Task: estimate the HSE result for a C–C defect pair (C_{O}–C_{O}) in low quartz (SiO2) (charge +1, spin 1/2, about C1 symmetry, nucleus: O with 2 Si at 1.57 to 1.64 Å, 2.87 Å from the atom with the most spin) (remark: this charge is never the stable one).
Answer: ¹⁷O HFC principal value Aii (lowest in magnitude) 3.74 MHz, ¹⁷O principal hyperfine coupling constant (middle by magnitude) 3.96 MHz, principal component of A(¹⁷O) with the largest absolute value -16.6 MHz and core-polarization contribution to the ¹⁷O isotropic hyperfine coupling constant 5.34 MHz

Task: estimate the HSE result for a Si–C defect pair (Si_{Hf}–C_{O}) in monoclinic HfO2 (charge +1, spin 1/2, on the O site with 4 Hf at a mean 2.20 Å, about C1 symmetry, nucleus: O with 3 Hf at 2.06 to 2.14 Å, 2.7 Å from the atom with the most spin) (remark: this charge is never the stable one).
Answer: ¹⁷O HFC principal value Aii (lowest in magnitude) -12.6 MHz, ¹⁷O principal hyperfine coupling constant (middle by magnitude) -12.8 MHz, principal component of A(¹⁷O) with the largest absolute value -24.4 MHz and core-polarization contribution to the ¹⁷O isotropic hyperfine coupling constant 2.75 MHz